| formula | space group | functional | result | experimental value |
|---|---|---|---|---|
| hexagonal CuPmSi | P-62m | r²SCAN | density 6.79 g/cm^3; ΔE vs. competing phases 155 meV atom⁻¹; density of states at the Fermi energy 0.15 per eV per atom | - |
| BaSrSn | Pnma | PBE | density 4.55 g/cm^3; cohesive energy (E_coh) 2.87 eV/atom; density of states at the Fermi energy 0.01 per eV per atom | - |
| monoclinic FeO8P2Si | C2/m | r2SCAN+U | density 3.67 g/cm^3; ΔE vs. competing phases 41 meV atom⁻¹ | - |
| BaSiO3 | Pnma | r²SCAN | density 4.41 g/cm^3; ΔE vs. competing phases 21 meV atom⁻¹; cohesive energy (E_coh) 6.27 eV/atom | BaSiO3 (P212121): density 4.4 g/cm³ (given as specific gravity) |
| Li17Mn7SeO25 | C2 | r2SCAN+U | density 3.91 g/cm^3; ΔE vs. competing phases 56 meV atom⁻¹ | - |
| VO | P42/mmc | r2SCAN+U | density 4.59 g/cm^3 | VO (Fm-3m): density 5.758 g/cm³ |
| tetragonal F4Na4NiO | P4/nmm | r2SCAN+U | density 3.58 g/cm^3; ΔE vs. competing phases 58 meV atom⁻¹ | - |
| CsMn2SbS | I4mm | r2SCAN+rVV10 | density 4.86 g/cm^3; ΔE vs. competing phases -18 meV atom⁻¹; cohesive energy (E_coh) 3.55 eV/atom | - |
| monoclinic Br4CsRe | C2/c | r2SCAN+rVV10 | density 5.45 g/cm^3; cohesive energy (E_coh) 3.24 eV/atom | Br4CsRe (Pbca): density 5.11 g/cm³ (single crystal, X-ray density, X-ray diffraction) |
| AgGaSiSe4 | I-4 | r2SCAN+rVV10 | density 5.11 g/cm^3; ΔE vs. competing phases -8 meV atom⁻¹; cohesive energy (E_coh) 3.64 eV/atom | AgGaSiSe4 (orthorhombic): density 5.003 g/cm³ (180 K, calculated from X-ray cell) |
| trigonal Cl4O4Se | P-3 | r2SCAN+D4 | density 2.56 g/cm^3; ΔE vs. competing phases 200 meV atom⁻¹ | - |
| TlAl2SbO6 | C2/m | r2SCAN+rVV10 | density 5.37 g/cm^3; cohesive energy (E_coh) 5.27 eV/atom | - |
| hexagonal Cu4NaSe4 | P63/mmc | r²SCAN | density 5.58 g/cm^3; ΔE vs. competing phases 8 meV atom⁻¹; cohesive energy (E_coh) 3.36 eV/atom; density of states at the Fermi energy 0.27 per eV per atom | - |
| Ni2MnGe | Pmma | r²SCAN | density 8.46 g/cm^3; ΔE vs. competing phases 9 meV atom⁻¹; cohesive energy (E_coh) 4.40 eV/atom; density of states at the Fermi energy 0.41 per eV per atom | - |
| cubic CdLu2Se4 | Fd-3m | r2SCAN+rVV10 | density 6.80 g/cm^3; ΔE vs. competing phases -5 meV atom⁻¹; cohesive energy (E_coh) 4.75 eV/atom | density 6.7 g/cm³ (spinel) |
| trigonal CuGa2Rh3 | P-3m1 | PBEsol | density 10.84 g/cm^3; density of states at the Fermi energy 0.47 per eV per atom | - |